Simulation summary

Task: estimate the r²SCAN result for manganese at a coherent Σ3 (111)[1-10] twin boundary in face-centered cubic rhodium (substituting for Rh, 5.33 solute atoms per nm²).
Answer: min. Mn-Rh interatomic distance, d_min 2.67 Å, Bader charge q_B of the Mn impurity 0.89 e, expansion normal to the boundary relative to the clean boundary 0.00 Å and magnetic moment of the Mn impurity 3.59 μ_B